At the HSE06 with spin–orbit coupling level, free carriers (electrons) in lanthanum copper magnesium selenide (LaCuMgSe₃) [P2₁/m] shows a Seebeck coefficient at 900 K (doping 1e+18 per cm³) of -561 μV/K, a Seebeck coefficient at 900 K (doping 1e+19 per cm³) of -364 μV/K, a Seebeck coefficient at 900 K (doping 1e+20 per cm³) of -180 μV/K and a Seebeck coefficient at 900 K (doping 1e+21 per cm³) of -73 μV/K.
At the r²SCAN with spin–orbit coupling level, free carriers (electrons) in BaYZn₃GaO₇ [P6₃mc] shows a Seebeck coefficient at 900 K (doping 1e+18 per cm³) of -498 μV/K, a Seebeck coefficient at 900 K (doping 1e+19 per cm³) of -302 μV/K and a Seebeck coefficient at 900 K (doping 1e+20 per cm³) of -130 μV/K.
According to r²SCAN with spin–orbit coupling, free carriers (electrons) in K2NiF4-type K₂ZnF₄ has a Seebeck coefficient at 900 K (doping 1e+18 per cm³) of -554 μV/K, a Seebeck coefficient at 900 K (doping 1e+19 per cm³) of -357 μV/K and a Seebeck coefficient at 900 K (doping 1e+20 per cm³) of -172 μV/K.
According to HSE06 with spin–orbit coupling, electrons in InGeO3 [C2/c] has a Seebeck coefficient at 900 K (doping 1e+18 per cm³) of -754 μV/K, a Seebeck coefficient at 900 K (doping 1e+19 per cm³) of -555 μV/K, a Seebeck coefficient at 900 K (doping 1e+20 per cm³) of -358 μV/K and a Seebeck coefficient at 900 K (doping 1e+21 per cm³) of -163 μV/K.
At the r²SCAN with spin–orbit coupling level, valence-band holes in strontium lead oxide (Sr₂PbO₄) [Pbam] shows a Seebeck coefficient at 900 K (doping 1e+18 per cm³) of 849 μV/K, a Seebeck coefficient at 900 K (doping 1e+19 per cm³) of 651 μV/K, a Seebeck coefficient at 900 K (doping 1e+20 per cm³) of 453 μV/K and a Seebeck coefficient at 900 K (doping 1e+21 per cm³) of 258 μV/K.
According to r²SCAN with spin–orbit coupling, holes in Na2Au [I4/mcm] (remark: The undoped crystal's own electrons and holes change the coefficient by 10 μV/K or more up to 10²¹ per cm³ at 300 K, up to 10²¹ at 600 K and up to 10²¹ at 900 K, and the second set's often at heavier doping and lower temperature too. Those values, of which some even have their sign reversed, hang on the overlap, and on giving electrons and holes the same relaxation time. r2SCAN can close a real gap) has a Seebeck coefficient at 900 K (doping 1e+18 per cm³) of -5 μV/K, a Seebeck coefficient at 900 K (doping 1e+19 per cm³) of -5 μV/K, a Seebeck coefficient at 900 K (doping 1e+20 per cm³) of -5 μV/K and a Seebeck coefficient at 900 K (doping 1e+21 per cm³) of -6 μV/K.
At the r²SCAN with spin–orbit coupling level, valence-band holes in Sc₂(SO₄)₃ [R3̄c] shows a Seebeck coefficient at 900 K (doping 1e+18 per cm³) of 810 μV/K, a Seebeck coefficient at 900 K (doping 1e+19 per cm³) of 611 μV/K, a Seebeck coefficient at 900 K (doping 1e+20 per cm³) of 414 μV/K and a Seebeck coefficient at 900 K (doping 1e+21 per cm³) of 222 μV/K.
At the HSE06 with spin–orbit coupling level, electrons in AgAuAl2O4 [P-6m2] shows a Seebeck coefficient at 900 K (doping 1e+18 per cm³) of -599 μV/K, a Seebeck coefficient at 900 K (doping 1e+19 per cm³) of -404 μV/K, a Seebeck coefficient at 900 K (doping 1e+20 per cm³) of -213 μV/K and a Seebeck coefficient at 900 K (doping 1e+21 per cm³) of -58 μV/K.
At the r²SCAN with spin–orbit coupling level, valence-band holes in β-AgVO₃ [Cm] (remark: The holes are so heavy that they may hop rather than move in bands, which the calculation assumes) shows a Seebeck coefficient at 900 K (doping 1e+18 per cm³) of 816 μV/K, a Seebeck coefficient at 900 K (doping 1e+19 per cm³) of 624 μV/K, a Seebeck coefficient at 900 K (doping 1e+20 per cm³) of 426 μV/K and a Seebeck coefficient at 900 K (doping 1e+21 per cm³) of 226 μV/K.
According to r²SCAN with spin–orbit coupling, free carriers (electrons) in CsCl-type FeSi (remark: The undoped crystal's own electrons and holes change the coefficient by 10 μV/K or more up to 10²¹ per cm³ at 300 K, up to 10²¹ at 600 K and up to 10²¹ at 900 K, and the second set's often at heavier doping and lower temperature too. Those values, of which some even have their sign reversed, hang on the overlap, and on giving electrons and holes the same relaxation time) has a Seebeck coefficient at 900 K (doping 1e+18 per cm³) of 22 μV/K, a Seebeck coefficient at 900 K (doping 1e+19 per cm³) of 22 μV/K, a Seebeck coefficient at 900 K (doping 1e+20 per cm³) of 20 μV/K and a Seebeck coefficient at 900 K (doping 1e+21 per cm³) of 2 μV/K.
According to r²SCAN with spin–orbit coupling, valence-band holes in Pb₃Zn₃(TeO₆)(PO₄)₂ [P321] (remark: The holes are so heavy that they may hop rather than move in bands, which the calculation assumes) has a Seebeck coefficient at 900 K (doping 1e+18 per cm³) of 838 μV/K, a Seebeck coefficient at 900 K (doping 1e+19 per cm³) of 640 μV/K, a Seebeck coefficient at 900 K (doping 1e+20 per cm³) of 441 μV/K and a Seebeck coefficient at 900 K (doping 1e+21 per cm³) of 244 μV/K.
At the r²SCAN with spin–orbit coupling level, valence-band holes in Zn₃GaB₆PO₁₂ [R3m] shows a Seebeck coefficient at 900 K (doping 1e+18 per cm³) of 826 μV/K, a Seebeck coefficient at 900 K (doping 1e+19 per cm³) of 628 μV/K, a Seebeck coefficient at 900 K (doping 1e+20 per cm³) of 429 μV/K and a Seebeck coefficient at 900 K (doping 1e+21 per cm³) of 227 μV/K.
At the HSE06 with spin–orbit coupling level, holes in BaSrAuP [F-43m] shows a Seebeck coefficient at 900 K (doping 1e+18 per cm³) of 309 μV/K, a Seebeck coefficient at 900 K (doping 1e+19 per cm³) of 504 μV/K, a Seebeck coefficient at 900 K (doping 1e+20 per cm³) of 319 μV/K and a Seebeck coefficient at 900 K (doping 1e+21 per cm³) of 148 μV/K.
According to HSE06 with spin–orbit coupling, free carriers (electrons) in barium silver scandium oxide (Ba₂AgScO₄) [P4/mmm] has a Seebeck coefficient at 900 K (doping 1e+18 per cm³) of -735 μV/K, a Seebeck coefficient at 900 K (doping 1e+19 per cm³) of -537 μV/K, a Seebeck coefficient at 900 K (doping 1e+20 per cm³) of -339 μV/K and a Seebeck coefficient at 900 K (doping 1e+21 per cm³) of -146 μV/K.
At the HSE06 with spin–orbit coupling level, free carriers (electrons) in GaAl₂(PO₄)₃ [C2] shows a Seebeck coefficient at 900 K (doping 1e+18 per cm³) of -564 μV/K, a Seebeck coefficient at 900 K (doping 1e+19 per cm³) of -367 μV/K and a Seebeck coefficient at 900 K (doping 1e+20 per cm³) of -180 μV/K.
At the r²SCAN with spin–orbit coupling level, valence-band holes in lanthanum chromium oxide (La₆CrO₁₂) [R3̄] (remark: The undoped crystal's own electrons and holes change the coefficient by 10 μV/K or more up to 10¹⁹ per cm³ at 900 K, and the second set's often at heavier doping and lower temperature too. Those values hang on the gap, and on giving electrons and holes the same relaxation time. r2SCAN usually makes a gap too narrow. HSE06 gives these bands a gap of 2.03 eV; The holes are so heavy that they may hop rather than move in bands, which the calculation assumes) shows a Seebeck coefficient at 900 K (doping 1e+18 per cm³) of 548 μV/K, a Seebeck coefficient at 900 K (doping 1e+19 per cm³) of 628 μV/K, a Seebeck coefficient at 900 K (doping 1e+20 per cm³) of 473 μV/K and a Seebeck coefficient at 900 K (doping 1e+21 per cm³) of 275 μV/K.
At the HSE06 with spin–orbit coupling level, free carriers (electrons) in magnesium mercury telluride (MgHg₃Te₄) [I4̄2m] shows a Seebeck coefficient at 900 K (doping 1e+18 per cm³) of -258 μV/K and a Seebeck coefficient at 900 K (doping 1e+19 per cm³) of -133 μV/K.
At the HSE06 with spin–orbit coupling level, free carriers (electrons) in magnesium zinc fluoride (MgZn₂F₆) [P4₂/mnm] shows a Seebeck coefficient at 900 K (doping 1e+18 per cm³) of -546 μV/K, a Seebeck coefficient at 900 K (doping 1e+19 per cm³) of -349 μV/K and a Seebeck coefficient at 900 K (doping 1e+20 per cm³) of -165 μV/K.
At the HSE06 with spin–orbit coupling level, valence-band holes in barium magnesium fluoride (Ba₂MgF₆) [I4/mmm] (remark: The holes are so heavy that they may hop rather than move in bands, which the calculation assumes) shows a Seebeck coefficient at 900 K (doping 1e+18 per cm³) of 879 μV/K, a Seebeck coefficient at 900 K (doping 1e+19 per cm³) of 681 μV/K, a Seebeck coefficient at 900 K (doping 1e+20 per cm³) of 482 μV/K and a Seebeck coefficient at 900 K (doping 1e+21 per cm³) of 282 μV/K.
At the r²SCAN with spin–orbit coupling level, free carriers (electrons) in sodium palladium silicide (NaPd₃Si₂) [Imm2] (remark: The undoped crystal's own electrons and holes change the coefficient by 10 μV/K or more up to 10²¹ per cm³ at 300 K, up to 10²¹ at 600 K and up to 10²¹ at 900 K, and the second set's often at heavier doping and lower temperature too. Those values hang on the overlap, and on giving electrons and holes the same relaxation time. HSE06 gives these bands no gap) shows a Seebeck coefficient at 900 K (doping 1e+18 per cm³) of -18 μV/K, a Seebeck coefficient at 900 K (doping 1e+19 per cm³) of -18 μV/K, a Seebeck coefficient at 900 K (doping 1e+20 per cm³) of -18 μV/K and a Seebeck coefficient at 900 K (doping 1e+21 per cm³) of -15 μV/K.
At the r²SCAN with spin–orbit coupling level, valence-band holes in vacancy-ordered double perovskite Cs₂TiCl₆ shows a Seebeck coefficient at 900 K (doping 1e+18 per cm³) of 843 μV/K, a Seebeck coefficient at 900 K (doping 1e+19 per cm³) of 645 μV/K, a Seebeck coefficient at 900 K (doping 1e+20 per cm³) of 446 μV/K and a Seebeck coefficient at 900 K (doping 1e+21 per cm³) of 249 μV/K.
According to r²SCAN with spin–orbit coupling, holes in PdSb2S4 [P21/c] (remark: The undoped crystal's own electrons and holes change the coefficient by 10 μV/K or more up to 10¹⁹ per cm³ at 900 K, and the second set's often at heavier doping and lower temperature too. Those values hang on the gap, and on giving electrons and holes the same relaxation time. r2SCAN usually makes a gap too narrow. HSE06 gives these bands a gap of 1.40 eV) has a Seebeck coefficient at 900 K (doping 1e+18 per cm³) of 264 μV/K, a Seebeck coefficient at 900 K (doping 1e+19 per cm³) of 382 μV/K, a Seebeck coefficient at 900 K (doping 1e+20 per cm³) of 207 μV/K and a Seebeck coefficient at 900 K (doping 1e+21 per cm³) of 73 μV/K.
At the HSE06 with spin–orbit coupling level, valence-band holes in tetragonal BaC₂ shows a Seebeck coefficient at 900 K (doping 1e+18 per cm³) of 868 μV/K, a Seebeck coefficient at 900 K (doping 1e+19 per cm³) of 670 μV/K, a Seebeck coefficient at 900 K (doping 1e+20 per cm³) of 471 μV/K and a Seebeck coefficient at 900 K (doping 1e+21 per cm³) of 270 μV/K.
According to r²SCAN with spin–orbit coupling, holes in YHSe [P-6m2] has a Seebeck coefficient at 900 K (doping 1e+18 per cm³) of 498 μV/K, a Seebeck coefficient at 900 K (doping 1e+19 per cm³) of 304 μV/K and a Seebeck coefficient at 900 K (doping 1e+20 per cm³) of 135 μV/K.